DFT results

| crystal | case | functional | remark | result |
|---|---|---|---|---|
| bimolecular gas-phase exchange AlH(CH₃)₂ + SiH₂Cl₂ → Al(CH₃)₂Cl + SiH₃Cl | - | transition-state theory with Eckart tunneling on ωB97M-V//ωB97X-D3(BJ) | not checked against measurements; overstated, as the saddle lies below the reactants | log10 of the reaction probability per collision (100 °C, high-pressure limit) -5.1; log10 of the reaction probability per collision (200 °C, high-pressure limit) -5.2; log10 of the reaction probability per collision (300 °C, high-pressure limit) -5.2; log10 of the reaction probability per collision (400 °C, high-pressure limit) -5.2 |
| OH-terminated amorphous SiO₂ (4.1 OH nm⁻²) | reaction [C4H12NSi]* + Mo(C6H6)2 → [C4H12NSi]Mo(C6H6)* + C6H6 at a full inhibitor layer of bis(dimethylamino)dimethylsilane (bound by SiMe2(NMe2)2 + H* → SiC4H12N* + C2H7N; 2.1 per nm²), A = 1.45 nm², P = 10 Pa | transition-state theory on r2SCAN+rVV10 | not checked against measurements; a structure isn't fully relaxed; from a constrained structure, not a true saddle; one patch of a glass that a learned potential made; the slab has a lower form; with estimated vibrations | log10 of the reaction probability per collision (250 °C) -19.7 |
| the gas-phase abstraction Ru(CH2CHCHCH2)(PhEt) + CH3 → Ru(cyclo[C(CH2CH2)CHCHCHCHCH])(CH2CHCHCH2) + CH4 | PhEt: ethylbenzene | transition-state theory with Eckart tunneling on ωB97M-V//ωB97X-D3(BJ) | not checked against measurements | log10 of the reaction probability per collision (100 °C, high-pressure limit) -11.4; log10 of the reaction probability per collision (200 °C, high-pressure limit) -10.2; log10 of the reaction probability per collision (300 °C, high-pressure limit) -9.3; log10 of the reaction probability per collision (400 °C, high-pressure limit) -8.6 |
| bare (110) face of tungsten | reaction Mo(C6H6)2 → C12H11Mo* + H* (by C-H scission), A = 1.13 nm², P = 10 Pa | transition-state theory on optB88-vdW//r2SCAN+rVV10 | r2SCAN+rVV10 missed its lab check on sticking probabilities; a structure isn't fully relaxed; crowded by its periodic images | log10 of the reaction probability per collision (250 °C) 0.0 |
| bimolecular gas-phase exchange HfCl₄ + SiH₂Cl₂ → HfHCl₃ + SiHCl₃ | - | transition-state theory with Eckart tunneling on ωB97M-V//ωB97X-D3(BJ) | not checked against measurements; a lower saddle may exist | log10 of the reaction probability per collision (100 °C, high-pressure limit) -20.5; log10 of the reaction probability per collision (200 °C, high-pressure limit) -17.4; log10 of the reaction probability per collision (300 °C, high-pressure limit) -15.3; log10 of the reaction probability per collision (400 °C, high-pressure limit) -13.9 |
| gas-phase reaction Ru(C2H5)Cp(CO) + Si(OH)(OSiH3)3 → RuH(OSi(OSiH3)3)(C2H5)Cp(CO) | second reactant: a molecular model of a lone silanol; surface modeled: silica | transition-state theory with Eckart tunneling on ωB97M-V//ωB97X-D3(BJ) | not checked against measurements | log10 of the reaction probability per collision (100 °C, high-pressure limit) -17.0; log10 of the reaction probability per collision (200 °C, high-pressure limit) -15.2; log10 of the reaction probability per collision (300 °C, high-pressure limit) -14.0; log10 of the reaction probability per collision (400 °C, high-pressure limit) -13.1 |
| bare C54-TiSi2(001) | reaction Ru(tmm)(CO)3 → Ru(CO)3* + tmm* (Ru(tmm)(CO)3 = tricarbonyl(trimethylenemethane)ruthenium) at a full inhibitor layer of bis(dimethylamino)dimethylsilane (bound by SiMe2(NMe2)2 → SiC4H12N* + C2H6N*; 1.3 per nm²), less one molecule per cell,, 1.57 nm² cell, gas at 10 Pa | transition-state theory on optB88-vdW//r2SCAN+rVV10 | not checked against measurements; an upper limit; the slab has a lower form; with estimated vibrations | log10 of the reaction probability per collision (250 °C) 0.0 |
| gas-phase oxidative addition of Si₂H₆ to Ru(tmm)(CO)₂ to give Ru(SiH₃)₂(tmm)(CO)₂ | tmm: trimethylenemethane | transition-state theory with Eckart tunneling on ωB97M-V//ωB97X-D3(BJ) | this method missed its lab check on rates; overstated, as the saddle lies below the reactants; may be far slower at low pressure | log10 of the reaction probability per collision (100 °C, high-pressure limit) -2.5; log10 of the reaction probability per collision (200 °C, high-pressure limit) -3.2; log10 of the reaction probability per collision (300 °C, high-pressure limit) -3.6; log10 of the reaction probability per collision (400 °C, high-pressure limit) -3.8 |
| the gas-phase abstraction AlH(CH3)2 + H → Al(CH3)2 + H2 | - | transition-state theory with Eckart tunneling on ωB97M-V//ωB97X-D3(BJ) | in ωB97M-V at 300 °C it's limited by collisions, so only an upper bound; overstated, as the saddle lies below the reactants | log10 of the reaction probability per collision (100 °C, high-pressure limit) 0.0; log10 of the reaction probability per collision (200 °C, high-pressure limit) -0.1; log10 of the reaction probability per collision (300 °C, high-pressure limit) -0.3; log10 of the reaction probability per collision (400 °C, high-pressure limit) -0.5 |
| OH-terminated amorphous HfO₂ (6.7 OH nm⁻²) | reaction C5H7O2* + H2 → Hacac + H* at a full inhibitor layer of acetylacetone (enol) (bound by Hacac + OH* → C5H7O2* + H2O; 3.3 per nm²), A = 1.19 nm², P = 10 Pa | transition-state theory on optB88-vdW//r2SCAN+rVV10 | r2SCAN+rVV10 missed its lab check on layers' densities and losses; a lower path may exist; no saddle was found; one patch of a glass that a learned potential made | log10 of the reaction probability per collision (250 °C) -20.9 |
| the gas-phase ligand exchange Nb(CH3)3Cl2 + Si2H6 → NbH(CH3)2Cl2 + CH3SiH2SiH3 | - | transition-state theory with Eckart tunneling on ωB97M-V//ωB97X-D3(BJ) | not checked against measurements | log10 of the reaction probability per collision (100 °C, high-pressure limit) -22.4; log10 of the reaction probability per collision (200 °C, high-pressure limit) -19.0; log10 of the reaction probability per collision (300 °C, high-pressure limit) -16.8; log10 of the reaction probability per collision (400 °C, high-pressure limit) -15.2 |
| AlN(0001) slab in which three of every four top aluminum atoms carry NH₂ and the fourth carries NH₃ | reaction Mo(C6H6)2 → Mo(C6H6)* + C6H6, A = 1.00 nm², P = 10 Pa | transition-state theory on rev-vdW-DF2//r2SCAN+rVV10 | this method missed its lab check on sticking probabilities; a lower path may exist; a structure isn't fully relaxed; an upper limit; from a constrained structure, not a true saddle; the polar slab has an unscreened field; with estimated vibrations | log10 of the reaction probability per collision (250 °C) -20.0 |
| gas-phase protolysis RhCp(CO)2 + HCOOH → Rh(HCOO)(CO)2 + CpH | - | transition-state theory with Eckart tunneling on ωB97M-V//ωB97X-D3(BJ) | this method missed its lab check on rates; part of the path wasn't followed, so the barrier may be higher | log10 of the reaction probability per collision (100 °C, high-pressure limit) -18.9; log10 of the reaction probability per collision (200 °C, high-pressure limit) -16.3; log10 of the reaction probability per collision (300 °C, high-pressure limit) -14.5; log10 of the reaction probability per collision (400 °C, high-pressure limit) -13.2 |
| bare Mo(110) | reaction MoCl5 → MoCl5* (between the inhibitors) at a full inhibitor layer of 1-octanethiol (bound by OctSH → C8H17S* + ½ H2; 5.9 per nm²), less one molecule per cell,, 1.54 nm² cell, gas at 10 Pa | transition-state theory on optB88-vdW//r2SCAN+rVV10 | not checked against measurements; each molecule is taken to wait as the bound ion; from a constrained structure, not a true saddle; the inhibitors move aside, over an unknown barrier; the reference layer relaxed to a lower form; the top may be a constrained point on the way into the layer; with estimated vibrations | log10 of the reaction probability per collision (400 °C) -3.8 |
| amorphous Si3N4 with 4.3 NH2 and 4.3 NH per nm² | reaction N-H* + Mo(NMe2)4 → N-Mo(NMe2)3* + HNMe2 (Mo(NMe2)4 = tetrakis(dimethylamido)molybdenum), 1.16 nm² cell, gas at 10 Pa | transition-state theory on optB88-vdW//r2SCAN+rVV10 | r2SCAN+rVV10 missed its lab check on sticking probabilities; its edge-sharing tetrahedra may be unusually reactive; one patch of a glass that a learned potential made; the slab has a lower form | log10 of the reaction probability per collision (250 °C) -4.2 |
| the gas-phase addition MoO2I2 + Si2H6 → MoO(SiH3O)(SiH3)I2 | - | transition-state theory with Eckart tunneling on ωB97M-V//ωB97X-D3(BJ) | not checked against measurements; may be far slower at low pressure | log10 of the reaction probability per collision (100 °C, high-pressure limit) -23.4; log10 of the reaction probability per collision (200 °C, high-pressure limit) -19.6; log10 of the reaction probability per collision (300 °C, high-pressure limit) -17.2; log10 of the reaction probability per collision (400 °C, high-pressure limit) -15.4 |
| the gas-phase silylation GeCl4 + Si2H6 → GeCl3SiH3 + SiH3Cl | - | transition-state theory with Eckart tunneling on ωB97M-V//ωB97X-D3(BJ) | not checked against measurements | log10 of the reaction probability per collision (100 °C, high-pressure limit) -35.9; log10 of the reaction probability per collision (200 °C, high-pressure limit) -29.3; log10 of the reaction probability per collision (300 °C, high-pressure limit) -25.0; log10 of the reaction probability per collision (400 °C, high-pressure limit) -21.9 |
| bare (0001) face of ruthenium | reaction [C2H5S]* + HfCl4 → Cl* + [C2H5S]HfCl3 at a full inhibitor layer of ethanethiol (bound by EtSH → C2H5S* + ½ H2; 6.3 per nm²), less one molecule per cell,, A = 1.57 nm², P = 10 Pa | transition-state theory on r2SCAN+rVV10 | not checked against measurements; no saddle was found; the products lie above the transition state; with estimated vibrations | log10 of the reaction probability per collision (250 °C) -11.1 |
| hydroxylated ZrO₂(1̄11) in the monoclinic phase, with 4.5 bridging OH/nm² | reaction O-H* + Mo(NtBu)2(NMe2)2 → O-Mo(NtBu)2(NMe2)* + HNMe2 (Mo(NtBu)2(NMe2)2 = bis(tert-butylimido)bis(dimethylamido)molybdenum), A = 1.33 nm², P = 10 Pa | transition-state theory on optB88-vdW//r2SCAN+rVV10 | r2SCAN+rVV10 missed its lab check on sticking probabilities; a lower path may exist | log10 of the reaction probability per collision (250 °C) 0.0 |
| bimolecular gas-phase exchange WCl₅ + Zn(C₂H₅)₂ → W(C₂H₅)Cl₄ + Zn(C₂H₅)Cl | - | transition-state theory with Eckart tunneling on ωB97M-V//ωB97X-D3(BJ) | not checked against measurements; overstated, as the saddle lies below the reactants; strong spin-orbit coupling is left out | log10 of the reaction probability per collision (100 °C, high-pressure limit) -3.4; log10 of the reaction probability per collision (200 °C, high-pressure limit) -4.1; log10 of the reaction probability per collision (300 °C, high-pressure limit) -4.5; log10 of the reaction probability per collision (400 °C, high-pressure limit) -4.8 |
| the gas-phase oxidative addition Co(CH2CHCH2)(CO)2 + SiH4 → CoH(CH2CHCH2)(SiH3)(CO)2 | - | transition-state theory with Eckart tunneling on ωB97M-V//ωB97X-D3(BJ) | this method missed its lab check on rates; part of the path wasn't followed, so the barrier may be higher; overstated, as the saddle lies below the reactants; may be far slower at low pressure | log10 of the reaction probability per collision (100 °C, high-pressure limit) -3.7; log10 of the reaction probability per collision (200 °C, high-pressure limit) -3.9; log10 of the reaction probability per collision (300 °C, high-pressure limit) -4.0; log10 of the reaction probability per collision (400 °C, high-pressure limit) -4.0 |
| MoCl₄ + HCOOH → Mo(HCOO)Cl₃ + HCl (gas-phase protonolysis) | - | transition-state theory with Eckart tunneling on ωB97M-V//ωB97X-D3(BJ) | this method missed its lab check on rates | log10 of the reaction probability per collision (100 °C, high-pressure limit) -7.1; log10 of the reaction probability per collision (200 °C, high-pressure limit) -6.5; log10 of the reaction probability per collision (300 °C, high-pressure limit) -6.0; log10 of the reaction probability per collision (400 °C, high-pressure limit) -5.7 |
| TiBr₄ + HI → TiBr₃I + HBr (gas-phase protonolysis) | - | transition-state theory with Eckart tunneling on ωB97M-V//ωB97X-D3(BJ) | this method missed its lab check on rates | log10 of the reaction probability per collision (100 °C, high-pressure limit) -13.3; log10 of the reaction probability per collision (200 °C, high-pressure limit) -11.1; log10 of the reaction probability per collision (300 °C, high-pressure limit) -9.6; log10 of the reaction probability per collision (400 °C, high-pressure limit) -8.5 |
| Co(CH₂CHCH₂)(CO)₂ + NH₃ → CoH(CH₂CHCH₂)(NH₂)(CO)₂ (gas phase, oxidative addition) | - | transition-state theory with Eckart tunneling on ωB97M-V//ωB97X-D3(BJ) | this method missed its lab check on rates; may be far slower at low pressure | log10 of the reaction probability per collision (100 °C, high-pressure limit) -24.6; log10 of the reaction probability per collision (200 °C, high-pressure limit) -20.3; log10 of the reaction probability per collision (300 °C, high-pressure limit) -17.5; log10 of the reaction probability per collision (400 °C, high-pressure limit) -15.5 |
| the gas-phase protolysis Ir(MeCp)(chd) + CH3OH → Ir(CH3O)(chd) + MeCpH | MeCpH: 1-methylcyclopentadiene, chd: 1,3-cyclohexadiene | transition-state theory with Eckart tunneling on ωB97M-V//ωB97X-D3(BJ) | this method missed its lab check on rates | log10 of the reaction probability per collision (100 °C, high-pressure limit) -26.0; log10 of the reaction probability per collision (200 °C, high-pressure limit) -21.7; log10 of the reaction probability per collision (300 °C, high-pressure limit) -18.8; log10 of the reaction probability per collision (400 °C, high-pressure limit) -16.8 |
| amorphous MoO3 with 4.1 OH per nm² (a model of molybdenum's native oxide) | reaction Ru(chd)(CO)3 → Ru(chd)(CO)2* + CO (Ru(chd)(CO)3 = tricarbonyl(1,3-cyclohexadiene)ruthenium), 1.46 nm² cell, gas at 10 Pa | transition-state theory on r2SCAN+rVV10 | this method missed its lab check on sticking probabilities; from a constrained structure, not a true saddle; one patch of a glass that a learned potential made; with estimated vibrations | log10 of the reaction probability per collision (250 °C) -6.8 |
| the gas-phase abstraction MoOCl3 + CH3 → MoOCl2 + CH3Cl | - | transition-state theory with Eckart tunneling on ωB97M-V//ωB97X-D3(BJ) | not checked against measurements | log10 of the reaction probability per collision (100 °C, high-pressure limit) -8.5; log10 of the reaction probability per collision (200 °C, high-pressure limit) -7.6; log10 of the reaction probability per collision (300 °C, high-pressure limit) -7.0; log10 of the reaction probability per collision (400 °C, high-pressure limit) -6.5 |
| bimolecular gas-phase exchange MoF₆ + SiH(CH₃)₃ → MoHF₅ + SiF(CH₃)₃ | - | transition-state theory with Eckart tunneling on ωB97M-V//ωB97X-D3(BJ) | not checked against measurements; part of the path wasn't followed, so the barrier may be higher | log10 of the reaction probability per collision (100 °C, high-pressure limit) -13.2; log10 of the reaction probability per collision (200 °C, high-pressure limit) -11.5; log10 of the reaction probability per collision (300 °C, high-pressure limit) -10.4; log10 of the reaction probability per collision (400 °C, high-pressure limit) -9.6 |
| bare TiN(100) | reaction C4H12NSi* + H2O → C4H13NOSi + H* at a full inhibitor layer of bis(dimethylamino)dimethylsilane (bound by SiMe2(NMe2)2 → SiC4H12N* + C2H6N*; 1.1 per nm²), 1.78 nm² cell, gas at 10 Pa | transition-state theory on optB88-vdW//r2SCAN+rVV10 | r2SCAN+rVV10 missed its lab check on layers' densities and losses; from a constrained structure, not a true saddle; its electronic state is in doubt; with estimated vibrations | log10 of the reaction probability per collision (250 °C) -18.9 |
| gas-phase reaction RuCp2 + Si(OH)3(Si(OH)3) → Ru(Si(OH)3)Cp + Si(OH)3(cyclo[CHCHCHCHCH]) | second reactant: a molecular model of an oxygen vacancy, which is an Si-Si bond; surface modeled: silica | transition-state theory with Eckart tunneling on ωB97M-V//ωB97X-D3(BJ) | not checked against measurements; in ωB97M-V at 300 °C it's limited by the products' separation, so only an upper bound; the new group bends back onto the metal, which a surface may not allow | log10 of the reaction probability per collision (100 °C, high-pressure limit) -36.2; log10 of the reaction probability per collision (200 °C, high-pressure limit) -28.1; log10 of the reaction probability per collision (300 °C, high-pressure limit) -22.9; log10 of the reaction probability per collision (400 °C, high-pressure limit) -19.4 |
| disordered RuO2 layer on Ru(0001), with 3.8 OH per nm² (a model of ruthenium's native oxide) | reaction O-[C4H12NSi]* + MoCl5 → O-MoCl4* + [C4H12NSi]Cl* at a full inhibitor layer of bis(dimethylamino)dimethylsilane (bound by SiMe2(NMe2)2 + H* → SiC4H12N* + C2H7N; 1.9 per nm²), less one molecule per cell,, 1.57 nm² cell, gas at 10 Pa | transition-state theory on r2SCAN+rVV10 | not checked against measurements; a lower path may exist; from a constrained structure, not a true saddle; one patch of a glass that a learned potential made; with estimated vibrations | log10 of the reaction probability per collision (400 °C) -23.5 |
| gas-phase reaction MoH2Cp2 + cyclo[OSiH2OSiH2] → MoH(OSiH2OSiH3)Cp2 | second reactant: a molecular model of a siloxane ring of two Si; surface modeled: silica | transition-state theory with Eckart tunneling on ωB97M-V//ωB97X-D3(BJ) | not checked against measurements | log10 of the reaction probability per collision (100 °C, high-pressure limit) -25.8; log10 of the reaction probability per collision (200 °C, high-pressure limit) -21.3; log10 of the reaction probability per collision (300 °C, high-pressure limit) -18.4; log10 of the reaction probability per collision (400 °C, high-pressure limit) -16.4 |